[HSE06] ferroelectric orthorhombic HfO₂, pair made of carbon at the oxygen position and the oxygen vacancy (CO–VO), charge +3, spin 1/2, on the O site with 3 Hf at a mean 2.10 Å and the O site with 4 Hf at a mean 2.18 Å, about C1 symmetry, nucleus: Hf with 6 O at 2.03 to 2.22 Å and 1 C at 2.32 Å, 2.32 Å from the atom with the most spin (remark: the electron may be partly the host's own; the isotropic part lacks core polarization): Hf-177 isotropic HFCC = -11.9 MHz, dipolar ¹⁷⁷Hf hyperfine coupling constant T (A∥ = a_iso + 2T) = 2.22 MHz